Computed values

Compound, Symmetry, Case, Method, Result
ZnHgTe2, P3m1, "under uniaxial strain of +1.5% in the [0001] direction, other dimensions fixed", DFT-PBEsol, average nearest-neighbour interatomic distance 2.702 angstrom; distance from mercury to the closest atom in its first coordination shell 2.800 angstrom; distance from mercury to the furthest atom in its first coordination sphere 2.816 angstrom
NiPdGe2, P21/m, "under uniaxial strain of -2.25% in the [010] direction, other dimensions fixed", DFT-PBEsol, average nearest-neighbour interatomic distance 2.375 angstrom; distance from palladium to the closest atom in its first coordination shell 2.480 angstrom; distance from palladium to the furthest atom in its first coordination sphere 2.876 angstrom
cubic indium phosphide, F-43m, "+2.4% biaxial strain parallel to (110), zero out-of-plane strain", DFT-PBE, average nearest-neighbour interatomic distance 2.607 angstrom; distance from indium to the closest atom in its first coordination shell 2.607 angstrom; distance from indium to the furthest atom in its first coordination sphere 2.626 angstrom
spinel Cr2ZnSe4, -, "under uniaxial strain of -2.4% in the [111] direction, other dimensions fixed", DFT-PBE, average nearest-neighbour interatomic distance 2.475 angstrom; distance from chromium to the closest atom in its first coordination shell 2.522 angstrom; distance from chromium to the furthest atom in its first coordination sphere 2.528 angstrom
As2Sb2SeTe5, -, sheet, DFT-PBEsol, average nearest-neighbour interatomic distance 2.816 angstrom; separation of the outermost nuclei along the surface normal 7.203 angstrom; cell parameter a 4.064 angstrom; b lattice parameter 7.063 angstrom; mean As-site bond distance (CN = 6) 2.863 angstrom
NbLaBa2O6, C2/m, "under uniaxial strain of +3% in the [001] direction, other dimensions fixed", DFT-PBE, average nearest-neighbour interatomic distance 2.222 angstrom; distance from barium to the closest atom in its first coordination shell 2.800 angstrom; distance from barium to the furthest atom in its first coordination sphere 2.923 angstrom
HfZrSn2Te8, -, "sheet, +0.75% biaxial strain in its plane", DFT-r2SCAN, average nearest-neighbour interatomic distance 2.905 angstrom; separation of the outermost nuclei along the surface normal 3.614 angstrom; distance from hafnium to the closest atom in its first coordination shell 2.849 angstrom; distance from hafnium to the furthest atom in its first coordination sphere 2.964 angstrom
Ba2BiTaO6, P4/mmm, on the lattice of Sr2BiTaO6, DFT-PBE, average nearest-neighbour interatomic distance 2.250 angstrom; mean Ba-site bond distance (CN = 12) 3.028 angstrom
Sn4SSe3, Pmm2, in the Pb4SSe3 lattice, r²SCAN+rVV10, average nearest-neighbour interatomic distance 2.854 angstrom; mean Sn-site bond distance (CN = 6) 3.062 angstrom
CuSn2, Cmmm, on the lattice of CuIn2, DFT-PBEsol, average nearest-neighbour interatomic distance 2.790 angstrom; mean Sn-site bond distance (CN = 12) 3.061 angstrom
Nb3W4, Cm, +3% shear strain between [010] and [001], DFT-PBE, average nearest-neighbour interatomic distance 2.758 angstrom; distance from niobium to the closest atom in its first coordination shell 2.750 angstrom; distance from niobium to the furthest atom in its first coordination sphere 3.279 angstrom
Pd2SiGe, Pmc21, in the Ni2SiGe lattice, DFT-PBE, average nearest-neighbour interatomic distance 2.367 angstrom; mean Pd-site bond distance (CN = 10) 2.545 angstrom
In2Ga3As3Bi2, R3m, on the lattice of In2Ga3As3Sb2, DFT (LDA), average nearest-neighbour interatomic distance 2.542 angstrom; mean Bi-site bond distance (CN = 4) 2.749 angstrom
NbVC2, R-3m, in the TaNbC2 lattice, DFT-PBEsol, average nearest-neighbour interatomic distance 2.206 angstrom; mean V-site bond distance (CN = 6) 2.189 angstrom
PrMnCo, Ima2, "+2.4% biaxial strain in the (001) plane, other dimensions held", DFT-PBE, average nearest-neighbour interatomic distance 2.662 angstrom; distance from manganese to the closest atom in its first coordination shell 2.427 angstrom; distance from manganese to the furthest atom in its first coordination sphere 2.626 angstrom
MnP-type NiSi, Pnma, "+2.4% biaxial strain in the (001) plane, other dimensions held", DFT-PBE, average nearest-neighbour interatomic distance 2.315 angstrom; distance from nickel to the closest atom in its first coordination shell 2.315 angstrom; distance from nickel to the furthest atom in its first coordination sphere 2.744 angstrom
layered MnLi2O3, -, "+3% biaxial strain parallel to (001), zero out-of-plane strain", DFT (LDA), average nearest-neighbour interatomic distance 1.936 angstrom; distance from oxygen to the closest atom in its first coordination shell 1.889 angstrom; distance from oxygen to the furthest atom in its first coordination sphere 2.172 angstrom
TaSe2 (tantalum diselenide), P63/mmc, in the TaS2 lattice, PBE+D3(BJ), average nearest-neighbour interatomic distance 2.556 angstrom; mean Se-site bond distance (CN = 3) 2.556 angstrom
ScY2NaS4, C2/m, "under uniaxial strain of +3% in the [010] direction, other dimensions fixed", DFT-PBE, average nearest-neighbour interatomic distance 2.711 angstrom; distance from sodium to the closest atom in its first coordination shell 2.756 angstrom; distance from sodium to the furthest atom in its first coordination sphere 2.843 angstrom
BaSrZr2O6, P4/mmm, "+1.5% biaxial strain in the (001) plane, other dimensions held", DFT-PBEsol, average nearest-neighbour interatomic distance 2.261 angstrom; distance from strontium to the closest atom in its first coordination shell 2.926 angstrom; distance from strontium to the furthest atom in its first coordination sphere 2.984 angstrom
NbMoWO9, P4mm, in the WMoIrO9 lattice, DFT-PBEsol, average nearest-neighbour interatomic distance 1.854 angstrom; mean Nb-site bond distance (CN = 6) 1.929 angstrom
cubic CsSnBr3, Pm-3m, "+2% uniaxial strain along [110], other dimensions held", DFT-PBE, average nearest-neighbour interatomic distance 3.212 angstrom; distance from cesium to the closest atom in its first coordination shell 4.179 angstrom; distance from cesium to the furthest atom in its first coordination sphere 4.263 angstrom
1T-hafnium disulfide, -, "-3% biaxial strain parallel to (0001), zero out-of-plane strain", PBE+D3(BJ), average nearest-neighbour interatomic distance 2.518 angstrom; distance from hafnium to the closest atom in its first coordination shell 2.518 angstrom; distance from hafnium to the furthest atom in its first coordination sphere 2.518 angstrom
Ca2Sn, Pnma, +2.25% shear strain between [010] and [100], DFT-PBE, average nearest-neighbour interatomic distance 3.217 angstrom; distance from tin to the closest atom in its first coordination shell 3.151 angstrom; distance from tin to the furthest atom in its first coordination sphere 3.730 angstrom